Q: What does DD-PBE0 give for F on O's site in amorphous Ga2O3 (at an O site originally bonded to Ga at 1.86 Å, Ga at 1.89 Å, Ga at 1.96 Å) (remark: a learned potential made the glass; not checked against measurements; one site in one model; includes a lasting rearrangement of the glass)?
A: The trap depth E_c − E_t (+/−) is 0.42 eV.

Task: estimate the HSE06 (relaxed in HSE06) result for N occupying the oxygen site in a-InGaZnO4 cooled from the melt at 270 K/ps (at an O site originally bonded to Ga at 1.90 Å, Zn at 1.98 Å, Zn at 2.05 Å, In at 2.19 Å) (remark: a learned potential made the glass; not checked against measurements, and a related check on crystals missed; the RPA puts such levels lower in energy; one site in one model).
Answer: trap depth E_c − E_t (+/−) 0.85 eV

Task: estimate the DFT (r2SCAN) result for amorphous indium gallium oxide (1:5 In:Ga) with one O replaced by N (at an O site originally bonded to Ga at 1.85 Å, Ga at 1.90 Å, Ga at 1.91 Å) (remark: a learned potential made the glass; not checked against measurements, and a related check on crystals missed; a single hole may be bound too weakly; one site in one model).
Answer: trap depth E_c − E_t (+/0) 1.28 eV, trap depth E_c − E_t (0/−) 1.45 eV, trap level E_t − E_v (+/0) 0.87 eV and trap level E_t − E_v (0/−) 0.70 eV

Q: What does DD-PBE0 give for amorphous indium gallium oxide (2:1 In:Ga) with one O replaced by N (at an O site originally bonded to In at 2.14 Å, In at 2.16 Å, In at 2.20 Å, In at 2.38 Å) (remark: a learned potential made the glass; not checked against measurements, and a related check on crystals missed; a single hole may be bound too weakly; one site in one model)?
A: The trap depth E_c − E_t (+/0) is 0.62 eV, the trap depth E_c − E_t (0/−) is 1.30 eV, the trap level E_t − E_v (+/0) is 2.62 eV and the trap level E_t − E_v (0/−) is 1.94 eV.

Task: estimate the hybrid DFT (HSE06) result for interstitial O in amorphous In-Ga-Zn oxide (In:Ga:Zn = 2:1:2) (at a site where it rests at charge 0 as a peroxide ion, with O bonded to Zn at 1.99 Å, Zn at 1.99 Å, and O bonded to Zn at 1.96 Å, In at 2.24 Å) (remark: a learned potential made the glass; not checked against measurements, and a related check on crystals missed; a single hole may be bound too weakly; one site in one model; a lower form of another sort isn't counted).
Answer: trap depth E_c − E_t (0/−) -0.09 eV, trap depth E_c − E_t (−/2−) 1.20 eV, trap level E_t − E_v (0/−) 2.46 eV and trap level E_t − E_v (−/2−) 1.17 eV

Task: estimate the hybrid DFT (HSE06) result for a-In-Ga-Zn-O (In:Ga:Zn = 2:3:1) containing an O_i defect (at a site where it rests at charge 0 as a peroxide ion, with O bonded to In at 2.11 Å, In at 2.17 Å, and O bonded to In at 2.12 Å, In at 2.12 Å) (remark: a learned potential made the glass; not checked against measurements, and a related check on crystals missed; a single hole may be bound too weakly; one site in one model; a lower form of another sort isn't counted).
Answer: trap depth E_c − E_t (0/−) 0.99 eV, trap depth E_c − E_t (−/2−) 1.64 eV, trap level E_t − E_v (0/−) 1.51 eV and trap level E_t − E_v (−/2−) 0.86 eV

Task: estimate the HSE06 (relaxed in HSE06) result for amorphous indium zinc oxide (In:Zn = 1:5 in atomic ratio) with interstitial hydrogen (150-atom sample no. 1) (remark: a learned potential made the glass; not checked against measurements; the RPA puts such levels lower in energy).
Answer: +1/-1 charge-state transition level measured downward from the CBM (each charge at its preferred site, non-hydride configurations excluded at -1) -0.99 eV and thermodynamic (+1/-1) level measured downwards from the conduction band minimum, with the site optimized separately for each charge state -0.68 eV

Task: estimate the DFT (r2SCAN) result for F on O's site in amorphous Ga-Zn oxide (Ga:Zn = 1:5) (mean over sites) (remark: a learned potential made the glass; not checked against measurements; some of its traps are shallow in r2SCAN, and may ionise in a larger cell).
Answer: trap depth E_c − E_t (+/−) -0.59 eV

Q: What does HISS give for amorphous indium zinc oxide (1:3 In:Zn) with one O replaced by N (at an O site originally bonded to Zn at 1.95 Å, Zn at 1.99 Å, Zn at 2.04 Å, In at 2.08 Å) (remark: a learned potential made the glass; not checked against measurements, and a related check on crystals missed; a single hole may be bound too weakly; one site in one model; may include the glass's own relaxation)?
A: The trap depth E_c − E_t (+/0) is 0.69 eV, the trap depth E_c − E_t (0/−) is 1.10 eV, the trap level E_t − E_v (+/0) is 2.25 eV and the trap level E_t − E_v (0/−) is 1.85 eV.

Task: estimate the DFT (r2SCAN) result for amorphous indium gallium oxide (In:Ga = 3:1 in atomic ratio) with interstitial hydrogen (mean over samples) (remark: a learned potential made the glass; not checked against measurements; the RPA puts such levels lower in energy).
Answer: +1/-1 charge-state transition level measured downward from the CBM (each charge at its preferred site, non-hydride configurations excluded at -1) -1.35 eV

Task: estimate the DD-PBE0 result for amorphous gallium zinc oxide (1:2 Ga:Zn) with one O replaced by N (at an O site originally bonded to Ga at 1.89 Å, Zn at 1.96 Å, Zn at 2.01 Å, Zn at 2.02 Å) (remark: a learned potential made the glass; not checked against measurements, and a related check on crystals missed; a single hole may be bound too weakly; one site in one model).
Answer: trap depth E_c − E_t (+/0) 1.26 eV, trap depth E_c − E_t (0/−) 1.45 eV, trap level E_t − E_v (+/0) 2.77 eV and trap level E_t − E_v (0/−) 2.58 eV

Task: estimate the DFT (r2SCAN) result for interstitial O2 in a-InGaZnO with In:Ga:Zn = 1:2:1 (at a site beside a void where it rests at charge 0 as a triplet O2 molecule, with O bonded to no metal, and O bonded to no metal) (remark: a learned potential made the glass; not checked against measurements, and a related check on crystals missed; one site in one model).
Answer: trap depth E_c − E_t (0/2−) 0.21 eV, trap depth E_c − E_t (0/−) 0.34 eV and trap depth E_c − E_t (−/2−) 0.08 eV